Simulation summary

chalcopyrite GaCuTe2
functional: WC
Voigt–Reuss–Hill shear modulus: 25.63 GPa
polycrystalline Young's modulus (Hill): 66.64 GPa
C11: 76.58 GPa
C12: 43.83 GPa
C13: 45.11 GPa
experiment: Young's modulus 60.4 GPa (chalcopyrite, ultrasound)

MnMgO2 (space group #156)
functional: rigid-ion Morse (force field)
Voigt–Reuss–Hill shear modulus: 22.89 GPa
polycrystalline Young's modulus (Hill): 63.94 GPa
C11: 151.4 GPa
C12: 84.21 GPa
C13: 71.39 GPa
C33: 171.2 GPa